Bi replacing Sn (BiSn) (site 3 of 6) in monoclinic SiSn [Pm, No. 6] (on 1 of 12 sublattice sites) was studied in r²SCAN, where its cell length a equals 7.388 Å, its unit cell dimension b equals 4.254 Å, its lattice parameter c equals 10.45 Å, its average bond length at the dopant site (4 nearest neighbors) equals 2.822 Å and its volumetric strain based on volume per atom equals 1.081 %.
Within rVV10, trigonal Ge$_2$SSe [P3m1, No. 156] is found to have a cell length a of 3.790 Å and a lattice parameter c of 7.907 Å.